Computed values

DFT (PBEsol) run on GaN (wurtzite), Mg content 16.7% and Sn content 16.7% of cation sites, fully relaxed Ga32Mg8Sn8N48 supercell, one special quasi-random structure (remark: not checked against measurements) finished: longitudinal bulk acoustic wave velocity along the c axis, open circuit = 7.32 km/s
r2SCAN+rVV10 run on wurtzite AlN with Sr on 12.5% of the cation sites and Hf on 12.5% of the cation sites, stress-free, one quasi-random Al36Sr6Hf6N48 cell finished: longitudinal bulk acoustic wave velocity along the c axis, open circuit = 7.73 km/s